Calculated properties

C1 Cu1 N1 O1 in Cm, No. 8 (uniaxially strained by +3.6% along [010], zero transverse strain) was studied in TASK (remark: doubtful), where its hole mass (harmonic mean over directions) equals 3.692 m_e.

Within HSE06+D3, PF3 (phosphorus(III) fluoride) in Ama2, No. 40 (remark: doubtful) is found to have a hole mass (harmonic mean over directions) of 4.899 m_e.